DFT results

- CoSn2Ge (Cmce): r2SCAN crystal density 8.07 g/cm³, E_compound − E_competing phases 153 meV atom⁻¹, cohesive energy of the solid 3.68 eV per atom, density of states at the Fermi level 0.37 per eV per atom
- NaBaScGe2O7 (P-1): r2SCAN crystal density 4.48 g/cm³, cohesive energy of the solid 5.47 eV per atom
- AuBe₅₅ (No. 174): r2SCAN crystal density 2.52 g/cm³, E_compound − E_competing phases 13 meV atom⁻¹, cohesive energy of the solid 3.79 eV per atom, density of states at the Fermi level 0.07 per eV per atom
- BiCl₃ (No. 63): r2SCAN+rVV10 crystal density 5.24 g/cm³, cohesive energy of the solid 2.85 eV per atom; vs expt.: BiCl3 (Pna21): density 4.75 g/cm³ (printed as specific gravity), cohesive energy 951.2 kJ/mol (298 K, standard enthalpy of atomisation)
- SrPtP (P213): r2SCAN crystal density 7.97 g/cm³, cohesive energy of the solid 4.88 eV per atom, density of states at the Fermi level 0.226 per eV per atom
- CsCl-type MgPd (No. 221): r2SCAN crystal density 6.91 g/cm³, E_compound − E_competing phases -78 meV atom⁻¹, cohesive energy of the solid 3.62 eV per atom, density of states at the Fermi level 0.40 per eV per atom
- Sr₃CaSnO₆ (No. 167): r2SCAN crystal density 5.23 g/cm³, E_compound − E_competing phases -1 meV atom⁻¹, cohesive energy of the solid 5.33 eV per atom
- Pd2In3Sn (P-4m2): r2SCAN crystal density 8.55 g/cm³, E_compound − E_competing phases 8 meV atom⁻¹, cohesive energy of the solid 3.55 eV per atom, density of states at the Fermi level 0.35 per eV per atom